DFT results

formula  symmetry  case  functional  remark  result
Fe2PdNi  I4/mmm  (100) surface plane, thickness t = 3.6 Å  DFT-HSE06  doubtful: it includes the strain energy of another functional's geometry  E_surf 1.75 J/m²
Sr3VSi2O8  P-3m1  -  BEEF-vdW  -  highest spin moment of any atom 2.577 μ_B
wurtzite-stannite Ag2HgSnSe4  -  -  DFT-HSE06  doubtful  calculated largest eigenvalue gap in the neighborhood of the Fermi level 0.463 eV; calculated gap between the highest occupied and lowest unoccupied levels 0.463 eV
La3N2S  P-3m1  (11-20) surface plane, thickness t = 7.6 Å  vdW-DF3-opt1  -  density of states within about 0.2 eV of the Fermi energy 0.510 states/eV per atom
SrPtO3  R-3  -  DFT-PBEsol  -  second-order elastic constant C13 96.50 GPa; second-order elastic constant C33 162.1 GPa; second-order elastic constant C44 53.91 GPa; Poisson's ratio (Voigt–Reuss–Hill average) 0.376; polycrystalline P-wave velocity 4.782 km s⁻¹; aggregate shear-wave velocity VS 2.131 km s⁻¹
Ca3Zn2Ga  P-3m1  (10-10) surface, 13.3 Å film  WC  -  density of states within about 0.2 eV of the Fermi energy 0.715 states/eV per atom
MnNbO4  I-4m2  -  DFT-PBEsol  -  second-order elastic constant C13 120.7 GPa; second-order elastic constant C33 157.5 GPa; second-order elastic constant C44 37.99 GPa; highest spin moment of any atom 3.540 μ_B; Poisson's ratio (Voigt–Reuss–Hill average) 0.354; polycrystalline P-wave velocity 6.779 km s⁻¹
Mg3ScZr2  C2/m  neutral Sc antisite on the Zr site (next to 5 Mg, 1 Sc and 6 Zr), 36-atom cell, μi = μi(pure element)  DFT-r2SCAN  -  defect formation enthalpy ΔHf -0.03 eV